First-principles data

Calculations on SrScCuTe₃ (Cmcm, No. 63) with SevenNet-l3i5 (machine-learned potential) yield an incompressibility of 37 GPa.